DFT results

Calculations on a-Al–La–O–N (39.8 at.% Al, 4.9 at.% La, 31.5 at.% O and 23.8 at.% N) with r2SCAN (remark: a learned potential made the glass) yield a zero-frequency dielectric constant of 11.9.
With r2SCAN, we obtain for a-Zr–Hf–O–N (21.9 at.% Zr, 16.5 at.% Hf, 30.8 at.% O and 30.8 at.% N) (remark: a learned potential made the glass) a zero-frequency dielectric constant of 29.2.
Calculations on amorphous Hf45Y31La24 oxide with r2SCAN with HSE06's shift (remark: a learned potential made the glass) yield a theoretical Tauc band gap of 5.40 eV and an index of refraction at 633 nm of 2.064.
Calculations on a-Al₂₅.₆Si₇.₉Hf₄.₁O₆₂.₄ with r2SCAN+rVV10 (remark: a learned potential made the glass) yield a ρ of 3.745 g/cm^3, a modulus of elasticity of 134 GPa, an average cation coordination number of 4.61, an average bond length of 1.814 Å and an E_form of -3.21 eV per atom.